DFT results

With DFT (r2SCAN), we obtain for the neutral Hf$_\text{Ni}$ defect (7-fold site) in rhombohedral HfNiSi in #166 (36-atom supercell, elemental reference states) a formation energy of 5.77 eV. With SCAN, we obtain for the neutral V$_\text{N}$ defect (next to 2 Al and 4 Sc) in monoclinic YSc$_{4}$AlN$_{6}$ in #8 (24-atom supercell, elemental reference states) (remark: doubtful: it includes the strain energy of another functional's geometry) a formation energy of 3.84 eV. Calculations on a neutral As-on-Co antisite in LaCoAs2 in P4/nmm (32-atom cell, from the pure elements) with DFT-PBEsol yield a formation energy of 1.95 eV. With r2SCAN+rVV10, we obtain for the neutral V$_\text{O}$ defect (site 1 of 3) in hexagonal lithium manganese borate in #174 (36-atom supercell, elemental reference states) (remark: not the ground state) a formation energy of 6.16 eV. Calculations on the neutral Ti$_\text{Ga}$ defect in trigonal Ti$_{2}$Ru$_{3}$Ga in #164 (36-atom supercell, elemental reference states) with DFT-PBEsol yield a formation energy of -0.55 eV. With DFT (LDA), we obtain for a neutral vacancy on the Ag sublattice (site 2 of 2) in AlMnAg₂S₄ in I4̄ (32-atom cell, from the pure elements) (remark: doubtful: it includes the strain energy of another functional's geometry) a formation energy of 1.24 eV. Calculations on the neutral S$_\text{Bi}$ defect in triclinic SrBiBS$_{4}$ in #2 (28-atom supercell, elemental reference states) with MS0 (remark: doubtful: it includes the strain energy of another functional's geometry) yield a formation energy of 1.80 eV. With DFT (r2SCAN), we obtain for a neutral In-on-Pd antisite (site 3 of 3) in Ca2Pd4InSb3 in P-4m2 (30-atom cell, from the pure elements) a formation energy of 1.45 eV. Calculations on a neutral Ar interstitial in Ba3CaTe4 in P2/c (32-atom cell, from the pure elements) with DFT-PBEsol yield a formation energy of 2.00 eV. With DFT (r2SCAN), we obtain for the neutral Sn$_\text{Mg}$ defect in tetragonal Mg$_{2}$YSnN in #123 (30-atom supercell, elemental reference states) a formation energy of 2.47 eV. With DFT-PBEsol, we obtain for the neutral Au$_\text{Pt}$ defect in tetragonal Sc$_{3}$Pt$_{2}$Au in #123 (24-atom supercell, elemental reference states) a formation energy of 0.77 eV. Calculations on the neutral Ag$_\text{i}$ defect in triclinic CsAg$_{3}$Br$_{6}$ in #1 (30-atom supercell, elemental reference states) with r2SCAN+D3(BJ)-ATM yield a formation energy of -0.78 eV. Calculations on the neutral V$_\text{Ru}$ defect (site 3 of 4) in tetragonal TaRu$_{2}$RhAl$_{2}$ in #99 (48-atom supercell, elemental reference states) with PET-MAD-S 1.6 (machine-learned potential) yield a formation energy of 1.66 eV. With r2SCAN+rVV10, we obtain for the neutral Te$_\text{Sb}$ defect (site 2 of 2) in triclinic BiSb$_{2}$GaTe$_{6}$ in #1 (30-atom supercell, elemental reference states) (remark: doubtful: it includes the strain energy of another functional's geometry) a formation energy of 0.78 eV. Calculations on the neutral Ti$_\text{W}$ defect in cubic TiTaWMo in #216 (32-atom supercell, elemental reference states) with DFT-PBEsol yield a formation energy of 0.11 eV. With DFT (LDA), we obtain for a neutral Sb vacancy (site 3 of 6) in Sb6Se2Te7 in Cm (45-atom cell, from the pure elements) (remark: doubtful: it includes the strain energy of another functional's geometry) a formation energy of 1.73 eV. With DFT-PBEsol, we obtain for the neutral Cd$_\text{Sn}$ defect (site 2 of 2) in triclinic CdSnSe$_{2}$ in #2 (24-atom supercell, elemental reference states) a formation energy of -0.09 eV. With MACE-MPA-0 (machine-learned potential), we obtain for the neutral V$_\text{Mg}$ defect in tetragonal RbMgH$_{2}$F in #123 (40-atom supercell, elemental reference states) a formation energy of 0.36 eV. Calculations on the neutral Bi$_\text{i}$ defect in tetragonal Ba$_{4}$BiSe$_{2}$ in #141 (28-atom supercell, elemental reference states) with PET-MAD-S 1.6 (machine-learned potential) yield a formation energy of -2.22 eV. Calculations on the neutral Mn$_\text{V}$ defect in tetragonal Ti$_{3}$VMn$_{4}$ in #123 (32-atom supercell, elemental reference states) with DFT (r2SCAN) yield a formation energy of 1.03 eV. With hybrid DFT (HSE06), we obtain for the neutral V$_\text{Yb}$ defect in anti-Th3P4-type Yb$_{4}$As$_{3}$ (28-atom supercell, As-rich conditions) (remark: doubtful: it includes the strain energy of another functional's geometry) a formation energy of 2.14 eV. With PET-OMat-S (machine-learned potential), we obtain for the neutral Au$_\text{Se}$ defect in tetragonal Cs$_{5}$AuO$_{2}$Se in #123 (36-atom supercell, elemental reference states) a formation energy of 2.53 eV. With PET-OMAD-S (machine-learned potential), we obtain for the neutral Zn$_\text{Na}$ defect in tetragonal sodium zinc antimonide in #129 (biaxially strained by -1.5% in the (001) plane, supercell of 24 atoms, pure-element chemical potentials) a formation energy of 1.65 eV. With hybrid DFT (HSE06), we obtain for the neutral V$_\text{Pt}$ defect in cubic MgPtNiAl in #216 (32-atom supercell, elemental reference states) (remark: doubtful: it includes the strain energy of another functional's geometry) a formation energy of 1.91 eV. With MACE-MPA-0 (machine-learned potential), we obtain for the neutral V$_\text{Hf}$ defect in tetragonal HfTi$_{5}$C$_{3}$N$_{3}$ in #99 (48-atom supercell, elemental reference states) a formation energy of 6.14 eV. Calculations on the neutral V$_\text{S}$ defect in cubic NiCr$_{2}$S$_{4}$ in #227 (28-atom supercell, elemental reference states) with DFT (r2SCAN) (remark: doubtful: it includes the strain energy of another functional's geometry) yield a formation energy of 2.89 eV. Calculations on the neutral V$_\text{Bi}$ defect in rhombohedral Ge$_{2}$BiGaTe$_{5}$ in #160 (36-atom supercell, elemental reference states) with TM (remark: doubtful: it includes the strain energy of another functional's geometry) yield a formation energy of 1.49 eV. With DFT (LDA), we obtain for a neutral Cd-on-Zn antisite in Mg2CdZnO4 in Cm (32-atom cell, from the pure elements) (remark: doubtful: it includes the strain energy of another functional's geometry) a formation energy of 1.16 eV. Calculations on the neutral V$_\text{Mn}$ defect in hexagonal MnPd$_{3}$ in #194 (24-atom supercell, Mn-rich conditions) with hybrid DFT (HSE06) (remark: doubtful: it includes the strain energy of another functional's geometry) yield a formation energy of 3.17 eV. Calculations on the neutral Ta$_\text{W}$ defect (site 1 of 2) in a sheet of Ta$_{2}$W$_{2}$MoS$_{10}$ (30-atom supercell, elemental reference states) with DFT (r2SCAN) yield a formation energy of -0.75 eV. Calculations on the neutral V$_\text{Se}$ defect (site 1 of 3) in a sheet of WMoSSe$_{3}$ (36-atom supercell, elemental reference states) with r2SCAN-L (remark: doubtful: it includes the strain energy of another functional's geometry) yield a formation energy of 2.31 eV. With MS1, we obtain for the neutral V$_\text{In}$ defect in hexagonal Y$_{10}$In$_{3}$Sn$_{3}$ in #189 (32-atom supercell, elemental reference states) (remark: doubtful: it includes the strain energy of another functional's geometry) a formation energy of 2.51 eV.